First-principles data

formula  space group  theory  result
CuC6O4N8H4  P-1  r²SCAN+rVV10  AFM ordering temperature (TN) 1.9 K; magnetic ordering temperature in the mean-field approximation 8.0 K; paramagnetic Curie temperature θp -7.4 K
C12H14N4  P-1  r²SCAN+rVV10 shifted to the HSE06 gap  long-wavelength limit of the optical refractive index n∞ 1.85; optical dielectric constant 3.44; n at 589 nm 1.92; long-wavelength refractive-index anisotropy 0.464; 589 nm birefringence 0.553; Abbe coefficient 16
SrYRh2  P4/mmm  r2SCAN  Fermi-level density of states 0.41 per eV per atom
Ca2LaAlO  P4/mmm  r2SCAN  resistivity–mean free path product along the worst axis 267 ×10⁻¹⁶ Ω m²
Co2(OH)3Br  C2/m  r²SCAN+U  valence band effective density of states Nv at 300 K 4.8e+19 per cm³; VB1–VB2 splitting in the spin channel of the VBM 0.34 eV; depth of the opposite-spin valence-band top below the VBM 0.41 eV
RbSrI2Cl  P4/mmm  HSE06  computed energy gap 4.58 eV
VBrCl2  P-1  r²SCAN+U+rVV10 shifted to the HSE06 gap  n at 589 nm along the indicatrix axis 25° from the crystallographic c axis 1.96; index of refraction at 51° to the b-axis for a wavelength of 589 nm 2.04; refractive index at 589 nm in a direction 29° from the a axis 2.21
C28H24N6  P-1  r²SCAN+rVV10  nearest-neighbour C–H distance 1.08 Å; nearest-neighbour C–N distance 1.32 Å; shortest C–C distance 1.39 Å
Ti4Co5Ga  P4/mmm  r2SCAN  mean interband ε″ (800–2500 nm) 19
Sr2Al2Ge2P  C2/m  r2SCAN  phosphorus electric field gradient (Vzz) 5.75 ×10²¹ V/m²; P quadrupolar asymmetry parameter ηQ 0.05
Ce2YN3  Immm  r2SCAN  small-sphere absorption in water over the 400–700 nm range 13 μm²/μm³; small-sphere absorption in water over the 700–1350 nm range 14 μm²/μm³
NiFe2(PO4)2  P21  r²SCAN+U  heat of formation -2.10 eV atom⁻¹
HfPt6In  P4/mmm  r2SCAN  magnitude of e²qQ/h at the In site 34.2 MHz; In NQR frequency ν_NQR (highest line) 5.69 MHz
SrYInCl6  P-31c  r²SCAN+rVV10  computed energy gap 3.75 eV
Bi5CuS8  C2  r2SCAN  me* 0.25 mₑ
VWP2  Pmc21  r2SCAN  DOS at EF with SOC 0.50 per eV per atom; E_coh with spin-orbit coupling 5.39 eV atom⁻¹
La3CoTe  P63/m  r²SCAN+rVV10  mean Bader charge on lanthanum atoms 0.90 e; mean Bader charge on cobalt atoms -1.13 e; mean Bader charge on tellurium atoms -1.57 e
Li7NpSe6  R3  r²SCAN shifted to the HSE06 gap  refractive index for 589 nm light polarised normal to the c axis 2.68; nc(589 nm) 2.40
Ag6ReBr12  R-3  r²SCAN+rVV10  DOS at EF with SOC 0.39 per eV per atom
MnNiAs  Pnma  r2SCAN  bulk elastic modulus 125 GPa
RbBC4N4  I41/a  r2SCAN  magnitude of e²qQ/h at the N site 4.33 MHz; N NQR frequency ν_NQR (highest line) 3.27 MHz
Hf6C3ON2  C2/m  r2SCAN  heat of formation -1.68 eV atom⁻¹
RbZnInAs2  C2/m  r²SCAN+rVV10  number of 5p electrons per indium atom in filled states 1.8; number of 4s electrons per arsenic atom in filled states 1.7; band center ε_4s − E_VBM of occupied As states -10.36 eV; number of 4p electrons per arsenic atom in filled states 4.2; band center ε_4p − E_VBM of occupied As states -2.34 eV
RbGa3P6O20  C2221  HSE06  computed energy gap 6.85 eV